Computed values

Zr3Ti5N8 in F222, N-site P (site 2 of 5), 1 in 16 | HISS | density of states N(E) averaged over approximately EF ± 0.4 eV: 0.310 states/eV per atom
IrNi3Si2 in Pmc21, neutral vacancy on the Ir sublattice, 24-atom cell | PBEsol | density of states N(E) averaged over approximately EF ± 0.4 eV: 0.337 states/eV per atom
tetragonal Pt3Al in P4/mbm, Al-site Co, 1 in 8 | PBEsol | density of states N(E) averaged over approximately EF ± 0.4 eV: 0.678 states/eV per atom | spin polarisation of the electronic states near the Fermi level: -15.67 % | maximum site-projected spin moment: 2.223 Bohr magnetons
La2Co3NiSi4 in C222 | PBEsol | density of states N(E) averaged over approximately EF ± 0.4 eV: 0.805 states/eV per atom | spin polarisation of the electronic states near the Fermi level: 0.81 % | maximum site-projected spin moment: 0.586 Bohr magnetons
Ta4GeS7 in R3m, far pair | r2SCAN+rVV10 | density of states N(E) averaged over approximately EF ± 0.4 eV: 0.479 states/eV per atom | pair association energy (negative favors association): -0.731 eV
NiTeS2 in R-3m | LDA | density of states N(E) averaged over approximately EF ± 0.4 eV: 0.702 states/eV per atom
NiAs-type CoSb in P63/mmc, (11-20) facet, 3.8 Å film | HSE06 | density of states N(E) averaged over approximately EF ± 0.4 eV: 0.410 states/eV per atom | spin polarisation of the electronic states near the Fermi level: 40.82 % | maximum site-projected spin moment: 1.865 Bohr magnetons
Mo2PtC in P-3m1, C-site S, 1 in 9 | WC | density of states N(E) averaged over approximately EF ± 0.4 eV: 0.762 states/eV per atom
Ba2TiRuO6 in Cmmm, Ba-site La, 1 in 6 | HSE06 (remark: doubtful: the cells may be in different spin or electronic states, so their differences needn't come from the stated change) | density of states N(E) averaged over approximately EF ± 0.4 eV: 0.043 states/eV per atom
NdGa6 in P4/nbm, neutral vacancy on the Ga sublattice (5-fold site), 28-atom cell | PBEsol | density of states N(E) averaged over approximately EF ± 0.4 eV: 1.303 states/eV per atom | spin polarisation of the electronic states near the Fermi level: 72.28 % | total spin magnetic moment of the cell: 13.89 Bohr magnetons | maximum site-projected spin moment: 3.091 Bohr magnetons
TiPt2S5Se in P3m1, In substituting for Pt (site 2 of 2), 12.5% In | rVV10 | density of states N(E) averaged over approximately EF ± 0.4 eV: 0.297 states/eV per atom
Y3Ir2Ga9 in C2/m | HSE06 | density of states N(E) averaged over approximately EF ± 0.4 eV: 0.201 states/eV per atom
D019 Mn3Ga | r2SCAN+rVV10 (remark: not the ground state) | density of states N(E) averaged over approximately EF ± 0.4 eV: 0.758 states/eV per atom | spin polarisation of the electronic states near the Fermi level: -50.31 % | maximum site-projected spin moment: 3.669 Bohr magnetons [observed: ordered moment = 2.4 μB (D0_19, for Mn)]
Mg20NiRh15Bi4 in I4mm | LDA | density of states N(E) averaged over approximately EF ± 0.4 eV: 0.555 states/eV per atom
Co4InSe8 in F-43m | rMS-RPBEl | density of states N(E) averaged over approximately EF ± 0.4 eV: 0.482 states/eV per atom
Sr2Pt4AlGe3 in P-4m2, Ge-site In (4-fold site), 1 in 12 | HSE12 | density of states N(E) averaged over approximately EF ± 0.4 eV: 0.391 states/eV per atom
MgRh4Zn2In in P4/mmm, neutral In-on-Zn antisite (site 2 of 2), 32-atom cell | PBEsol | density of states N(E) averaged over approximately EF ± 0.4 eV: 0.508 states/eV per atom
ZrNb3N4 in P-6m2, neutral Nb vacancy (site 1 of 2), 32-atom cell | r2SCAN | density of states N(E) averaged over approximately EF ± 0.4 eV: 0.293 states/eV per atom
Ca2In8Ga in Cmmm | PBEsol | density of states N(E) averaged over approximately EF ± 0.4 eV: 0.457 states/eV per atom
Zr3Ru4Ga in R-3m, Ga-site Sn, 1 in 4 | r2SCAN-L | density of states N(E) averaged over approximately EF ± 0.4 eV: 0.374 states/eV per atom
Hf2CuAs4 in P-4m2, Cu-site Ni, 1 in 4 | r2SCAN+rVV10 | density of states N(E) averaged over approximately EF ± 0.4 eV: 0.243 states/eV per atom
Sr2ScAu4Ga3 in P-4m2, neutral Sc-on-Ga antisite (4-fold site), 30-atom cell | r2SCAN | density of states N(E) averaged over approximately EF ± 0.4 eV: 0.573 states/eV per atom
LiSr4Fe3O12 in Im-3m | r2SCAN | density of states N(E) averaged over approximately EF ± 0.4 eV: 0.323 states/eV per atom | maximum site-projected spin moment: 2.591 Bohr magnetons
Ni3Cu2Ga in Cmmm, neutral vacancy on the Ni sublattice (next to 6 Cu, 2 Ga and 4 Ni), 36-atom cell | SOGGA | density of states N(E) averaged over approximately EF ± 0.4 eV: 0.721 states/eV per atom
Nb6PtAg in Pm-3 | WC | density of states N(E) averaged over approximately EF ± 0.4 eV: 1.071 states/eV per atom
LaYAu2Ge2 in Imm2 | HSE06 | density of states N(E) averaged over approximately EF ± 0.4 eV: 0.338 states/eV per atom
Ti2MnTe6, Te-site Cl (next to 2 Mn and 1 Ti) in a sheet, 1 in 18 | HISS | density of states N(E) averaged over approximately EF ± 0.4 eV: 0.161 states/eV per atom | spin polarisation of the electronic states near the Fermi level: 41.48 % | total spin magnetic moment of the cell: 11.22 Bohr magnetons | maximum site-projected spin moment: 4.405 Bohr magnetons
PtAu in P4/nmm, neutral Au vacancy, 36-atom cell | r2SCAN | density of states N(E) averaged over approximately EF ± 0.4 eV: 0.845 states/eV per atom
Sr2AgGa4Ge3 in C222, Ge-site Si (4-fold site), 1 in 9 | PBEsol | density of states N(E) averaged over approximately EF ± 0.4 eV: 0.307 states/eV per atom
TiSi2 in P3212, Ti-site Ni, 1 in 9 | HSE06 | density of states N(E) averaged over approximately EF ± 0.4 eV: 0.299 states/eV per atom
ScNi2Al2 in P4/nmm | MS-B86bl | density of states N(E) averaged over approximately EF ± 0.4 eV: 0.633 states/eV per atom
Mg2Pt6B in Fm-3m | SCAN+rVV10 | density of states N(E) averaged over approximately EF ± 0.4 eV: 0.458 states/eV per atom